Simulation summary

cubic Co2FeSi (No. 225), substitutional Re impurity at the Si site, 1 in every 8 substituted; SevenNet-0 (machine-learned potential); substitution energy 1.7 eV
tetragonal FeCo3Ga2 (No. 123), substitutional Zn impurity at the Fe site, 1 in every 4 substituted; r2SCAN meta-GGA (remark: doubtful: the cells may be in different spin or electronic states, so their differences needn't come from the stated change); substitution energy 0.7 eV
tetragonal LaYBi (No. 139), substitutional Zr impurity at the La site, 1 in every 10 substituted; PET-MAD-S 1.6 (machine-learned potential); substitution energy 1.0 eV
tetragonal In4AlPAs4 (No. 119), substitutional Zn impurity at the In site (next to 2 As and 2 P), 1 in every 12 substituted; PET-OMAD-S (machine-learned potential); substitution energy 0.4 eV
ilmenite cadmium metastannate, substitutional P impurity at the Cd site, 1 in every 8 substituted; MS-PBEl (remark: doubtful: it includes the strain energy of another functional's geometry); substitution energy 1.3 eV
cubic Lu3Au3Sb4 (No. 220), substitutional Hf impurity at the Lu site, 1 in every 12 substituted; PET-OMAD-S (machine-learned potential); substitution energy 1.5 eV
KICl2 (R-3m), Se substituting for I, 1 in 7; DFT (PBEsol); substitution energy 1.6 eV
Cs4HF3 (Pm-3m), Cl substituting for F, 1 in 12; SevenNet-l3i5 (machine-learned potential); substitution energy 1.5 eV
tetragonal Co4PdSe8 (No. 119), substitutional Al impurity at the Co site, 1 in every 8 substituted; DFT-LDA (remark: doubtful: it includes the strain energy of another functional's geometry); substitution energy -1.1 eV
Ga4Al2PAs5 (R3), Se substituting for As (site 2 of 3), 1 in 20; DFT (PBEsol); substitution energy 0.3 eV
AlB2-type MgB2 (P6/mmm), Sn substituting for Mg, 1 in 24; r2SCAN meta-GGA; substitution energy 2.5 eV
orthorhombic Mg3MnN3 (No. 63), substitutional C impurity at the N site (6-fold site), 1 in every 12 substituted; DFT-LDA (remark: doubtful: it includes the strain energy of another functional's geometry); substitution energy 3.4 eV
orthorhombic HfRhAs (No. 62), substitutional Si impurity at the As site, 1 in every 8 substituted; HSE06 hybrid DFT; substitution energy -0.1 eV
tetragonal HfTiInAl (No. 99), substitutional Nb impurity at the Hf site, 1 in every 8 substituted; PET-OMat-S (machine-learned potential); substitution energy 0.1 eV
monoclinic CdHg2S3 (No. 5), substitutional Ga impurity at the Hg site, 1 in every 8 substituted; r2SCAN+D4 (remark: doubtful: it includes the strain energy of another functional's geometry); substitution energy 0.1 eV
orthorhombic Ga8As5Sb3 (No. 25), substitutional Te impurity at the As site (site 1 of 4), 1 in every 10 substituted; MS-PBEl (remark: doubtful: it includes the strain energy of another functional's geometry); substitution energy 0.6 eV